Calculated properties

With r2SCAN, we obtain for LaO₃Rh (Pnma, #62) a calculated density of 7.68 g/cc and an E_coh per atom of 5.96 eV per atom. In experiments on it, the density is 7.866 g/cm³ (perovskite, from unit-cell volume). With r2SCAN, we obtain for AlPSi (R3m, #160) a calculated density of 2.32 g/cc, an E_hull (compound itself excluded from the hull) of 61 meV/atom and an E_coh per atom of 4.32 eV per atom. With r2SCAN, we obtain for Mg3(BO3)F3 (P63/m) a calculated density of 3.02 g/cc, an E_hull (compound itself excluded from the hull) of -21 meV/atom and an E_coh per atom of 5.59 eV per atom. Experiment gives it a density of 2.96 g/cm³ (nocerine). With r2SCAN+rVV10, we obtain for Be₂N₃P (Cmc2₁, #36) a calculated density of 3.24 g/cc, an E_hull (compound itself excluded from the hull) of -170 meV/atom and an E_coh per atom of 5.51 eV per atom. Calculations on F₅ORb₂V (Imm2, #44) with r2SCAN+U yield a calculated density of 2.74 g/cc and an E_hull (compound itself excluded from the hull) of 51 meV/atom. Calculations on BaSbO3 (Fm-3m) with r2SCAN yield a calculated density of 6.68 g/cc, an E_hull (compound itself excluded from the hull) of 70 meV/atom and an E_coh per atom of 4.82 eV per atom. With r2SCAN+D4, we obtain for pilsenite (Bi4Te3) (R-3m) a calculated density of 8.27 g/cc, an E_hull (compound itself excluded from the hull) of -6 meV/atom and a DOS(EF) of 0.02 per eV per atom. In experiments on Bi4Te3 (R-3m), the density is 8.45 g/cm³ (pilsenite). With r2SCAN, we obtain for Cr₃OsTa₄ (Pmmm, #47) (no spin) a calculated density of 14.81 g/cc, an E_coh per atom of 6.41 eV per atom and a DOS(EF) of 0.593 per eV per atom. With r2SCAN, we obtain for Al₂Fe₃Sn₄ (Cmcm, #63) a calculated density of 7.22 g/cc, an E_hull (compound itself excluded from the hull) of 344 meV/atom, an E_coh per atom of 3.59 eV per atom and a DOS(EF) of 0.32 per eV per atom. Calculations on LiRb₂S₄V (Fddd, #70) with r2SCAN+rVV10 yield a calculated density of 2.73 g/cc, an E_hull (compound itself excluded from the hull) of -20 meV/atom and an E_coh per atom of 3.95 eV per atom. With r2SCAN+U, we obtain for double perovskite In₂MnNiO₆ a calculated density of 7.00 g/cc and an E_hull (compound itself excluded from the hull) of 43 meV/atom. With r2SCAN+U, we obtain for Ni₂O₇V₂ (P2₁/c, #14) a calculated density of 4.40 g/cc and an E_hull (compound itself excluded from the hull) of -5 meV/atom. With r2SCAN, we obtain for Ca₂O₈Sn₃ (C2/m, #12) a calculated density of 5.20 g/cc, an E_hull (compound itself excluded from the hull) of 16 meV/atom and an E_coh per atom of 5.13 eV per atom. Calculations on Au₈Nb (I4/mmm, #139) with r2SCAN yield a calculated density of 17.31 g/cc, an E_hull (compound itself excluded from the hull) of 73 meV/atom, an E_coh per atom of 3.74 eV per atom and a DOS(EF) of 0.41 per eV per atom. With r2SCAN, we obtain for pyrochlore Ge₂O₇Sc₂ a calculated density of 5.20 g/cc, an E_hull (compound itself excluded from the hull) of -8 meV/atom and an E_coh per atom of 6.02 eV per atom. With r2SCAN, we obtain for B₂BeNa₂O₅ (C2/c, #15) a calculated density of 2.53 g/cc, an E_hull (compound itself excluded from the hull) of -14 meV/atom and an E_coh per atom of 5.81 eV per atom.